Within r²SCAN+rVV10, the etch step (*Ge)(*Si)(*SiH)SiH + H(g) → (*Ge)(*SiH)SiH2 + *Si• (H• breaking the Si-Si back bond; Ge in place of one of the site's Si neighbours) on H-terminated Si(100)-(2×1), one H per dimer atom (1.18 nm² cell) is found to have a new silicon–hydrogen bond length in the product of 1.50 Å.